{"formula": "Ag2HfTeO6", "sg": "Fm-3m", "xc": "DFT-LDA", "remark": "doubtful: it includes the strain energy of another functional's geometry", "formation energy [eV/atom]": -1.66}
{"formula": "TaCu3", "sg": "Fm-3m", "xc": "GGA-PBEsol", "formation energy [eV/atom]": 0.11}
{"formula": "MnCo7", "sg": "P-6m2", "xc": "r²SCAN", "remark": "doubtful", "formation energy [eV/atom]": 0.04}
{"formula": "W17O47", "sg": "P2/m", "xc": "GGA-PBEsol", "formation energy [eV/atom]": -2.22}
{"formula": "MgTaRuAu", "sg": "F-43m", "xc": "GGA-PBEsol", "formation energy [eV/atom]": -0.11}
{"formula": "Fe3Pt2PdNi2", "sg": "Pmmm", "xc": "DFT-LDA", "remark": "doubtful: it includes the strain energy of another functional's geometry", "formation energy [eV/atom]": -0.11}
{"formula": "LiAg2SbCl6", "sg": "R3", "xc": "r2SCAN-L", "remark": "doubtful: it includes the strain energy of another functional's geometry", "formation energy [eV/atom]": -1.01}
{"formula": "Y4Ga3Sn", "sg": "Pmm2", "xc": "GGA-PBEsol", "formation energy [eV/atom]": -0.74}
{"formula": "HfScCu2Si2", "sg": "P21/m", "xc": "PET-OMAD-S (machine-learned potential)", "formation energy [eV/atom]": -0.69}
{"formula": "La3Ni2Sn7", "sg": "Cmmm", "xc": "r²SCAN", "remark": "doubtful: it includes the strain energy of another functional's geometry", "formation energy [eV/atom]": -0.66}
{"formula": "TaWN", "sg": "P4/nmm", "xc": "GGA-PBEsol", "formation energy [eV/atom]": -0.85}
{"formula": "LaAuCu2", "sg": "Cmcm", "xc": "GGA-PBEsol", "formation energy [eV/atom]": -0.37}
{"formula": "WSSe", "sg": "Cm", "xc": "rev-vdW-DF2", "formation energy [eV/atom]": -0.76}
{"formula": "ordered Sn0.5Ge0.5C2", "sg": "Cm", "xc": "GGA-PBEsol", "formation energy [eV/atom]": 0.73}
{"formula": "Mg3HgTeSe3", "sg": "Imm2", "xc": "PBEsol+D3(BJ)", "remark": "doubtful: it includes the strain energy of another functional's geometry", "formation energy [eV/atom]": -0.83}
{"formula": "Zr2TiGe", "sg": "Cmcm", "xc": "GGA-PBEsol", "formation energy [eV/atom]": -0.42}